Computed values

Q: What does LAK ΔSCF on r²SCAN geometries give for an In atom (neighbours O at 2.10, 2.11, 2.15, 2.17 and 2.29 Å; nearest metal Zn at 3.02 Å; 2.97 Å from the defect) at interstitial H (charge +1; as a hydroxyl; nearest metals Ga at 2.5 Å, In at 2.8 Å, In at 2.9 Å, In at 3.0 Å and In at 3.0 Å) in amorphous InGaZnO4 with a low mass density of 4.75 g cm⁻³ (remark: not checked against measurements; a learned potential made the glass; includes a lasting rearrangement of the glass; without the cell's charged background, about 0.2 eV higher per unit of positive charge)?
A: The In 3d XPS binding energy shift vs. the mean over In atoms in the defect-free film is 0.53 eV.

Task: estimate the transition-state theory on ωB97M-V//r²SCAN+rVV10 result for the reaction Ru(CO)3(tmm·H)* + H2 → Ru(CO)2(tmm·H)(H2)* + CO on OH-terminated a-SiO2 (4.1 groups/nm²) following O–H* + Ru(tmm)(CO)3(g) → O–Ru(CO)3(tmm·H)* (1.45 nm² periodic slab, gas held at 10 Pa) (remark: not checked against measurements; a lower path may exist; one patch of a glass that a learned potential made; the ligand could probably leave far faster unaided; the slab has a lower form; with estimated vibrations).
Answer: log10 of net reaction events per site per second at 150 °C, disregarding competing reactions -12.8, log10 of net reaction events per site per second at 250 °C, disregarding competing reactions -9.7, log10 of net reaction events per site per second at 350 °C, disregarding competing reactions -7.6 and log10 of net reaction events per site per second at 450 °C, disregarding competing reactions -6.0